DFT results

## amorphous HfO2 surface with OH at an areal density of 6.7 nm⁻², reacted SiCl4 (split into Cl3Si (on O) and Cl (on Hf)), 0.84 nm⁻² coverage
r2SCAN on r2SCAN+rVV10 geometries results
remark: one small patch, and a learned potential made the glass; other products may be lower
shift of the vacuum level by the adsorbate (relative to the adsorbate-free surface): 0.28 eV

## bare, unpassivated (110) GaAs, adsorbed product of the step MoO2Cl2 → MoO2Cl* + Cl*, 0.74 nm⁻² coverage
r2SCAN on r2SCAN+rVV10 geometries results
remark: the product may have lower forms
shift of the vacuum level by the adsorbate (relative to the adsorbate-free surface): 0.14 eV

## α-cristobalite SiO2(101) slab with single (Q3) silanols at a coverage of 4.9 nm⁻², intact adsorbed HCOOH, 0.61 nm⁻² coverage
r2SCAN on r2SCAN+rVV10 geometries results
shift of the vacuum level by the adsorbate (relative to the adsorbate-free surface): -0.19 eV

## bare rutile TiO2(110), adsorbed product of the step Hf(NMe2)4 → Hf(NMe2)3* + NMe2*, coverage 0.87 per nm²
r2SCAN on r2SCAN+rVV10 geometries results
remark: the product may have lower forms
shift of the vacuum level by the adsorbate (relative to the adsorbate-free surface): -1.48 eV

## amorphous Al2O3 surface with OH at an areal density of 7.2 nm⁻², intact adsorbed MeNH2, 0.90 nm⁻² coverage
r2SCAN on r2SCAN+rVV10 geometries results
remark: one small patch, and a learned potential made the glass; the surface is metastable, as it has a lower form
shift of the vacuum level by the adsorbate (relative to the adsorbate-free surface): -0.74 eV

## bare amorphous InGaZnO4, intact adsorbed WF6, coverage 0.86 per nm²
r2SCAN on r2SCAN+rVV10 geometries results
remark: one small patch, and a learned potential made the glass; partly dissociated, with a bond stretched by over 18%; a bond of the surface opens
shift of the vacuum level by the adsorbate (relative to the adsorbate-free surface): 0.43 eV

## β-Si3N4 (0001) with surface densities of 6.0 nm⁻² for NH2 and 6.0 nm⁻² for NH, intact adsorbed Hf(OiPr)4, 0.67 nm⁻² coverage
r2SCAN on r2SCAN+rVV10 geometries results
shift of the vacuum level by the adsorbate (relative to the adsorbate-free surface): 0.23 eV

## Si(100)-p(2×2) (clean, buckled dimers), reacted SiH2Cl2 (split into ClH2Si (on Si) and Cl (on Si)), 0.85 nm⁻² coverage
r2SCAN on r2SCAN+rVV10 geometries results
remark: other products may be lower
shift of the vacuum level by the adsorbate (relative to the adsorbate-free surface): 0.02 eV

## bare hexagonal La2O3(0001), adsorbed product of the step MoO2Cl2 → MoO2Cl* + Cl*, coverage 0.83 per nm²
r2SCAN on r2SCAN+rVV10 geometries results
remark: the product may have lower forms
shift of the vacuum level by the adsorbate (relative to the adsorbate-free surface): 1.60 eV

## bare GaN(10-10), reacted SiH2Cl2 (split into ClH2Si (on Ga and N) and Cl (on Ga)), coverage 1.01 per nm²
r2SCAN on r2SCAN+rVV10 geometries results
remark: other products may be lower
shift of the vacuum level by the adsorbate (relative to the adsorbate-free surface): 0.16 eV

## H:Si0.5Ge0.5(100)-(2×1) with both atoms of every dimer singly H-terminated, reacted MoO2Cl2 (split into Cl2HMoO (with H from the slab, on Ge) and O (on Si)), 0.82 nm⁻² coverage
r2SCAN on r2SCAN+rVV10 geometries results
remark: one random arrangement of the alloy; other products may be lower
shift of the vacuum level by the adsorbate (relative to the adsorbate-free surface): 0.22 eV

## pristine (-111) facet of m-ZrO2, reacted F2 (split into 2 × F (on Zr)), 0.75 nm⁻² coverage
r2SCAN on r2SCAN+rVV10 geometries results
remark: other products may be lower
shift of the vacuum level by the adsorbate (relative to the adsorbate-free surface): 0.03 eV